Simulation summary

DD-RSH-CAM gives B_N (site 2 of 2) in Ag1 C4 N3 (space group Ima2) (x_B = 16.7%) a theoretical energy gap between occupied and unoccupied states of 3.461 eV.

PBEsol gives O_i× in C3 N2 Zr8 (space group C2/m) (periodic cell with 26 atoms) a density of electronic states g(E) within roughly 0.4 eV on either side of the Fermi level of 0.361 states/eV per atom.

LDA predicts that Zr_Sr in Sr-Cu-Al compound SrCuAl2 (space group R-3m) (site fraction 1/8) has a density of electronic states g(E) within roughly 0.4 eV on either side of the Fermi level of 0.545 states/eV per atom.

r2SCAN+rVV10 predicts that In substituting for Ni in Ca2NiN2 (space group I4/mmm) (1 in 6) (remark: doubtful: the moment doesn't fit the electron count, so bands are partly filled on this k-mesh) has a net magnetic moment of the simulation cell (spin only) of 1.492 Bohr magnetons and a maximum atom-resolved spin moment of 1.126 Bohr magnetons.

r²SCAN gives V_Pd× (site 4 of 4) in Ca-Mg-Pd compound Ca3MgPd8 (space group Cm) (periodic cell with 36 atoms) an average outward displacement of the defect's nearest neighbors of -0.070 Å and a largest atomic shift in the host crystal of 0.140 Å.

rVV10 predicts that Br substituting for N (3-fold site) in W2N3 (space group P63/mmc) (1 in 24) has a density of electronic states g(E) within roughly 0.4 eV on either side of the Fermi level of 0.354 states/eV per atom.

r²SCAN gives the (100) facet of Rh-Au-Cu compound RhAu3Cu4 (space group C2/m) (6.0 Å thick film) a mean nearest-neighbor separation of 2.588 Å, a film thickness (nucleus to nucleus) of 4.126 Å and a shortest interatomic distance d_min of 2.557 Å.

MACE-MPA-0 (machine-learned potential) gives barium calcium antimonide (BaCaSb) (space group P4/nmm) a formation energy of -0.87 eV atom⁻¹.

HISS gives V_I× (next to 1 Cl and 1 I) in Cl1 I1 (space group Cm) (periodic cell with 32 atoms) a theoretical largest energy gap near the Fermi level of 2.721 eV, a net magnetic moment of the simulation cell (spin only) of 1 Bohr magnetons and a maximum atom-resolved spin moment of 0.171 Bohr magnetons.

HSE06 predicts that Al substituting for Ge (next to 1 S) in SnGe3S2Te2 (space group Pm) (1 in 12) (remark: doubtful: it includes the strain energy of another functional's geometry) has a ΔE_sub of -0.26 eV.

PBEsol predicts that Cu_i× in As4 Ba3 P2 Sr3 (space group P-62m) (36-atom supercell, referenced to the pure elements) has a formation energy of 1.44 eV.

r²SCAN gives ordered Sc0.2In0.8N (space group Cm) a formation energy of -0.44 eV atom⁻¹.

r²SCAN gives the V-Ni-Al compound VNi2Al (space group P4/mmm) a unit cell dimension a of 2.648 Å and a c-axis length of 6.680 Å.

HISS gives the (101) facet of Sc-Pd-Ga compound Sc3PdGa2 (space group P4/mmm) (6.3 Å thick film) a theoretical electronic band gap of 0.00 eV.

r²SCAN predicts that Co_Ni (site 3 of 3) in Pt-Pd-Ni compound Pt2PdNi3 (space group C2) (site fraction 1/18) has a density of electronic states g(E) within roughly 0.4 eV on either side of the Fermi level of 0.941 states/eV per atom, a spin polarization near the Fermi level of -58.83 %, a net magnetic moment of the simulation cell (spin only) of 22.6 Bohr magnetons and a maximum atom-resolved spin moment of 2.127 Bohr magnetons.

PBEsol gives Al_i× in lanthanum aluminum tantalum oxide (LaAlTa2O8) (space group Cm) (periodic cell with 24 atoms) a net magnetic moment of the simulation cell (spin only) of 0.994 Bohr magnetons and a maximum atom-resolved spin moment of 0.183 Bohr magnetons.

PBEsol predicts that Ag1 Au1 Cl4 Cs2 F2 (space group Fmmm) has a Γ-point frequency of the computational cell's topmost phonon branch of 521.0 cm⁻¹.

PBEsol predicts that Ga2 S1 Te2 (space group Cm) has a volume of 27.9 Å3/atom.

PBEsol predicts that Ag1 Au1 Sb2 Te2 (space group Cm) has a volume of 26.3 Å3/atom.

HSE06 predicts that CaMg5Zn2 (space group Immm) has a density of electronic states g(E) within roughly 0.4 eV on either side of the Fermi level of 0.349 states/eV per atom.

rev-vdW-DF2 predicts that a neutral Se vacancy (site 1 of 5) in HfTi4Se5Te5 (space group P3m1) (45-atom cell, from the pure elements) has a formation energy of 2.71 eV.

PBEsol gives N_B (site 3 of 3) in gadolinium boride (GdB4) (space group P4/mbm) (site fraction 1/32) a density of electronic states g(E) within roughly 0.4 eV on either side of the Fermi level of 0.199 states/eV per atom, a spin polarization near the Fermi level of -32.34 %, a net magnetic moment of the simulation cell (spin only) of 55.02 Bohr magnetons and a maximum atom-resolved spin moment of 6.872 Bohr magnetons.

PBEsol gives the Sr-Mg-Zn compound SrMgZn (space group P4/nmm) a density of electronic states g(E) within roughly 0.2 eV on either side of the Fermi level of 0.683 states/eV per atom, a modulus of rigidity (Hill average) of 16.00 GPa, a Young's modulus E in the Hill approximation of 40.91 GPa, a second-order elastic constant C11 of 46.55 GPa, a second-order elastic constant C12 of 22.76 GPa and a second-order elastic constant C13 of 24.45 GPa.

vdW-DF-C09 predicts that Ga_Cu (site 1 of 2) in Ba2 Br2 Cu3 O4 (space group Fmmm) (site fraction 1/9) (remark: doubtful: it includes the strain energy of another functional's geometry) has a ΔE_sub of -2.50 eV.